Simulation summary

a-InGaO (In:Ga = 2:1), Ga atom (bonded to 4 O; 3.94 Å from the defect) at an O vacancy holding one H (charge +1; as H on metal; the missing O was bonded to 1 In and 2 Ga; nearest metals Ga at 1.8 Å, Ga at 2.0 Å, In at 2.6 Å, In at 3.3 Å and In at 3.3 Å); LAK on r²SCAN geometries (remark: such values missed their lab check; a learned potential made the glass); C_Q(⁷¹Ga): 28.8 MHz
alpha-Al2O3 (space group R-3c), C on Al's site next to a vacancy of O, net spin 0 μB at charge +1 and 1 μB at charge 0, in a metastable form at charge +1; DFT-HSE06 (remark: it has rearranged away from the named sites; one charge is never the lowest (negative U); such barriers missed their lab check, and real ones can be far lower); ΔE_b for electron capture, q = +1 (classical, from potential energy curves along the configuration coordinate): 0.88 eV; Marcus-theory energy barrier to electron capture, initial charge +1: 0.79 eV; classical barrier to hole trapping by the defect in charge state 0, from configuration-coordinate curves: 0.88 eV; activation barrier for capture of a hole at charge 0, Marcus model: 0.69 eV